DFT results

- amorphous InGaZnO4 quenched at 3 K/ps, nearest metal to an H on metal at an O vacancy holding one H (charge -1; with two electrons trapped on metals): LAK on r2SCAN geometries (remark: such values missed their lab check; a learned potential made the glass; some sites may ionize in a larger cell; most sites are probably less stable than at charge +1) average magnitude of C_Q(⁶⁷Zn) over 7 such Zn sites 24.6 MHz, ⁶⁷Zn NMR quadrupolar coupling magnitude abs(C_Q), lowest of 7 Zn sites 14.7 MHz, unsigned ⁶⁷Zn QCC (C_Q), max. over 7 Zn sites 38.3 MHz, 1σ scatter of absolute ⁶⁷Zn C_Q values over 7 sites occupied by Zn 9.4 MHz